Calculated properties

| Compound | Space group | Case | Functional | Result |
|---|---|---|---|---|
| NbCo2Pt | Fm-3m | - | HSE03 | density of states within about 0.2 eV of the Fermi level 0.423 states/eV per atom; spin polarisation near the Fermi level 20.78 %; largest spin moment on one atom 2.046 μB |
| LaAg₂GeSi | I4mm, no. 107 | (001) in-plane biaxial strain of +2.4%, no out-of-plane cell relaxation | HISS | density of states within about 0.2 eV of the Fermi level 0.211 states/eV per atom; energy relative to the unstrained cell 14.64 meV/atom; mean in-plane stress, positive in tension 4.481 GPa |
| FePd₂Cu intermetallic | P4/mmm, no. 123 | -1.5% [001] uniaxial strain | rev-vdW-DF2 | density of states within about 0.2 eV of the Fermi level 0.708 states/eV per atom; mean Fermi velocity 4.214 10⁵ m/s; spin polarisation near the Fermi level -56.87 %; largest spin moment on one atom 2.966 μB; energy relative to the unstrained cell 0.677 meV/atom; uniaxial stress, positive in tension -0.941 GPa |
| MoCu₂ intermetallic | I4/mmm, no. 139 | lattice fixed to that of NbCu₂ | HSE06 hybrid DFT | density of states within about 0.2 eV of the Fermi level 0.528 states/eV per atom; mean Fermi velocity 5.573 10⁵ m/s |
| SrAg₂Al intermetallic | R3̄m, no. 166 | - | DFT-LDA | density of states within about 0.2 eV of the Fermi level 0.505 states/eV per atom; mean Fermi velocity 6.974 10⁵ m/s |
| Ga₂AlP₂As | P3̄m1, no. 164 | pressure: 6 GPa | HSE06 hybrid DFT | density of states within about 0.2 eV of the Fermi level 0.267 states/eV per atom |
| Ni₂CuSn intermetallic | I4/mmm, no. 139 | - | DFT-LDA | density of states within about 0.2 eV of the Fermi level 0.577 states/eV per atom; mean Fermi velocity 5.183 10⁵ m/s |
| Ni3Ag | Pm-3m | on the lattice of Ni3In | r2SCAN meta-GGA | density of states within about 0.2 eV of the Fermi level 1.042 states/eV per atom; mean Fermi velocity 3.157 10⁵ m/s; spin polarisation near the Fermi level -71.66 %; largest spin moment on one atom 0.655 μB |
| TiPdIn | Cmcm | on the lattice of HfPdIn | r2SCAN meta-GGA | density of states within about 0.2 eV of the Fermi level 0.558 states/eV per atom; spin polarisation near the Fermi level -11.67 %; largest spin moment on one atom 0.671 μB; Drude plasma energy (mean over directions) 3.490 eV; resistivity times mean free path, ρλ (mean over directions) 17.11 10⁻¹⁶ Ω m² |
| HfV₃CN₂ | Imm2, no. 44 | - | HSE06 hybrid DFT | density of states within about 0.2 eV of the Fermi level 0.468 states/eV per atom |
| hafnium zirconium titanium nitride (Hf₂ZrTiN₂) | Amm2, no. 38 | - | DFT (PBEsol) | density of states within about 0.2 eV of the Fermi level 0.445 states/eV per atom; Drude plasma energy (mean over directions) 3.817 eV; resistivity times mean free path, ρλ (mean over directions) 14.83 10⁻¹⁶ Ω m² |
| silver rhodium copper silicide (AgRhCuSi) | F4̄3m, no. 216 | lattice fixed to that of IrRhCuSi | r²SCAN-L | density of states within about 0.2 eV of the Fermi level 0.439 states/eV per atom; mean Fermi velocity 7.440 10⁵ m/s |
| MnP-type nickel germanide | - | +1% [001] uniaxial strain | DFT (PBEsol) | density of states within about 0.2 eV of the Fermi level 0.312 states/eV per atom; energy relative to the unstrained cell 0.481 meV/atom; uniaxial stress, positive in tension 1.126 GPa |
| cobalt carbodiimide | P6₃/mmc, no. 194 | ε_biax = -2% in the (0001) plane | DFT (PBEsol) | density of states within about 0.2 eV of the Fermi level 0.354 states/eV per atom; energy relative to the unstrained cell 5.067 meV/atom; mean in-plane stress, positive in tension -4.862 GPa |
| TaNb intermetallic | P2₁/m, no. 11 | - | r2SCAN meta-GGA | density of states within about 0.2 eV of the Fermi level 1.331 states/eV per atom; mean Fermi velocity 4.176 10⁵ m/s; Drude plasma energy (mean over directions) 7.414 eV; resistivity times mean free path, ρλ (mean over directions) 5.215 10⁻¹⁶ Ω m² |
| PdGaSn intermetallic | F4̄3m, no. 216 | - | MS-B86bl | density of states within about 0.2 eV of the Fermi level 0.338 states/eV per atom; mean Fermi velocity 10.53 10⁵ m/s |